With PET-OMat-S (machine-learned potential), we obtain for CoPtNiSi3 (No. 25) (biaxially strained by +1% in the (100) plane) (remark: doubtful: it relaxed to a cell whose proportions differ from the given one's by over 8%) a strain energy E_s of 0.237 meV/atom and an average of the two in-plane principal stresses (tension taken as positive) of 0.338 GPa.
Calculations on Pt8SeS7 (No. 1) (+1.6% strain along [010], no Poisson relaxation) with r²SCAN yield a strain energy E_s of 3.039 meV/atom and a uniaxial stress (tension positive) of 3.498 GPa.
With PET-OMAD-S (machine-learned potential), we obtain for NaScAs2O7 (No. 5) (ε_biax = +2% in the (001) plane, all other strains zero) a strain energy E_s of 6.363 meV/atom and an average of the two in-plane principal stresses (tension taken as positive) of 3.644 GPa.
Calculations on P3-NaVS2 (+2% strain along [11-20], no Poisson relaxation) with SevenNet-0 (machine-learned potential) (remark: not the ground state) yield a strain energy E_s of 1.577 meV/atom and a uniaxial stress (tension positive) of 1.385 GPa.
With r²SCAN, we obtain for RbAuF6 (R-3) (+0.5% biaxial strain in the (0001) plane) a strain energy E_s of -0.153 meV/atom and an average of the two in-plane principal stresses (tension taken as positive) of 0.245 GPa.
Calculations on stannite-type Cu2HgGeS4 (ε_biax = +2% in the (100) plane, all other strains zero) with PET-OMat-S (machine-learned potential) yield a strain energy E_s of 7.004 meV/atom and an average of the two in-plane principal stresses (tension taken as positive) of 2.611 GPa.
With r²SCAN, we obtain for RbZnAuTe2 (No. 67) (biaxially strained by -1.2% in the (010) plane) a strain energy E_s of 1.078 meV/atom and an average of the two in-plane principal stresses (tension taken as positive) of -0.392 GPa.
With r²SCAN, we obtain for NaLiB2C2 (P-6m2) (+3% uniaxial strain along [0001]) (remark: doubtful) a strain energy E_s of 4.840 meV/atom.
With MACE-MPA-0 (machine-learned potential), we obtain for MnFeGe (No. 59) (biaxially strained by +1.6% in the (001) plane) a strain energy E_s of 5.066 meV/atom and an average of the two in-plane principal stresses (tension taken as positive) of 3.690 GPa.
With PET-MAD-S 1.6 (machine-learned potential), we obtain for Y3CuSe6 (No. 2) (+3% uniaxial strain parallel to [001]) a strain energy E_s of 3.867 meV/atom and a uniaxial stress (tension positive) of 1.637 GPa.
With MACE-MPA-0 (machine-learned potential), we obtain for HfCo4Ge6 (No. 121) (+1% strain along [110], no Poisson relaxation) a strain energy E_s of 0.895 meV/atom and a uniaxial stress (tension positive) of 1.938 GPa.
Calculations on HgZn3SSe3 (No. 8) (ε_biax = +2.4% in the (001) plane, all other strains zero) with Stillinger-Weber (force field) yield a strain energy E_s of 12.69 meV/atom and an average of the two in-plane principal stresses (tension taken as positive) of 3.529 GPa.
With r²SCAN, we obtain for K2Li2SrP2 (R-3m) (-2% biaxial strain in the (0001) plane) a strain energy E_s of 3.016 meV/atom and an average of the two in-plane principal stresses (tension taken as positive) of -0.860 GPa.
With PET-OMAD-S (machine-learned potential), we obtain for post-perovskite magnesium metagermanate (biaxially strained by +0.5% in the (001) plane) a strain energy E_s of 0.581 meV/atom and an average of the two in-plane principal stresses (tension taken as positive) of 2.003 GPa.
With PET-OMAD-S (machine-learned potential), we obtain for Sc2Se3 (scandium(III) selenide) (No. 70) (ε_biax = +2% in the (001) plane, all other strains zero) a strain energy E_s of 6.255 meV/atom and an average of the two in-plane principal stresses (tension taken as positive) of 2.073 GPa.
Calculations on an atomically thin sheet of Bi2O2ClBr (+1% in-plane biaxial strain) with SevenNet-l3i5+D3(BJ) (machine-learned potential) yield a strain energy E_s of 1.885 meV/atom and an average in-plane stress (tensile positive) of 1.171 N/m.
Calculations on Cu3TaS3Te (No. 160) (+1% uniaxial strain parallel to [1-100]) with MACE-MPA-0 (machine-learned potential) yield a strain energy E_s of 0.361 meV/atom and a uniaxial stress (tension positive) of 0.506 GPa.
Calculations on WMoGeSi3 (No. 99) (biaxially strained by +0.75% in the (001) plane) with PET-MAD-S 1.6 (machine-learned potential) yield a strain energy E_s of 2.005 meV/atom and an average of the two in-plane principal stresses (tension taken as positive) of 3.092 GPa.
With DFT-LDA, we obtain for Hg3S2Se (No. 186) (biaxially strained by +3% in the (0001) plane) a strain energy E_s of 11.91 meV/atom and an average of the two in-plane principal stresses (tension taken as positive) of 2.475 GPa.
Calculations on HgGa4As4Se (No. 160) (+3.6% strain along [1-100], no Poisson relaxation) with r²SCAN yield a strain energy E_s of 10.86 meV/atom and a uniaxial stress (tension positive) of 4.023 GPa.
With Stillinger-Weber (force field), we obtain for CdHg3STe3 (No. 38) (ε_biax = +2% in the (001) plane, all other strains zero) a strain energy E_s of 7.937 meV/atom and an average of the two in-plane principal stresses (tension taken as positive) of 1.937 GPa.
Calculations on TiCo4Al3 (No. 123) (biaxially strained by -2.4% in the (110) plane) with PET-OMat-S (machine-learned potential) yield a strain energy E_s of 14.62 meV/atom and an average of the two in-plane principal stresses (tension taken as positive) of -8.551 GPa.
Calculations on Hg3Zn4Te7 (No. 160) (biaxially strained by -1.5% in the (0001) plane) with Stillinger-Weber (force field) yield a strain energy E_s of 3.641 meV/atom and an average of the two in-plane principal stresses (tension taken as positive) of -1.241 GPa.
Calculations on Gd3RuO7 (Cmcm) (-1.5% biaxial strain in the (010) plane) with PET-OMat-S (machine-learned potential) yield a strain energy E_s of 6.074 meV/atom and an average of the two in-plane principal stresses (tension taken as positive) of -4.921 GPa.
With r²SCAN, we obtain for scheelite-type barium tungstate (biaxially strained by -1.5% in the (001) plane) a strain energy E_s of 3.082 meV/atom and an average of the two in-plane principal stresses (tension taken as positive) of -1.782 GPa.
Calculations on ZrTaMo4 (No. 65) (shear strain of +1.2% between the [010] and [001] directions) with CHGNet 0.3.0 (machine-learned potential) yield a strain energy E_s of 0.095 meV/atom and a tangential stress of 0.120 GPa.
Calculations on La2Zr2O7 (lanthanum zirconate) (No. 227) (biaxially strained by -2% in the (001) plane) with CHGNet 0.3.0 (machine-learned potential) yield a strain energy E_s of 8.597 meV/atom and an average of the two in-plane principal stresses (tension taken as positive) of -4.846 GPa.
With MACE-MPA-0 (machine-learned potential), we obtain for Cd5Hg3Se6Te2 (R3m) (+1.5% uniaxial strain along [1-100]) a strain energy E_s of 0.849 meV/atom and a uniaxial stress (tension positive) of 0.571 GPa.
Calculations on a sheet of As5P (+3% biaxial strain in its plane) with GGA-PBEsol yield a strain energy E_s of 15.99 meV/atom and an average in-plane stress (tensile positive) of 1.988 N/m.
Calculations on SrAg2SnS4 (No. 23) (-2.4% uniaxial strain parallel to [010]) with BLYP (remark: doubtful: it relaxed to a cell whose proportions differ from the given one's by over 8%) yield a strain energy E_s of 0.511 meV/atom and a uniaxial stress (tension positive) of -0.255 GPa.
Calculations on Ba2TiSnO6 (No. 225) (ε_biax = -2.25% in the (001) plane, all other strains zero) with rigid-ion Morse (force field) yield a strain energy E_s of 16.45 meV/atom and an average of the two in-plane principal stresses (tension taken as positive) of -9.314 GPa.
Calculations on NbIrCo2 (No. 38) (+2% uniaxial strain parallel to [010]) with SevenNet-0 (machine-learned potential) yield a strain energy E_s of 2.510 meV/atom and a uniaxial stress (tension positive) of 3.006 GPa.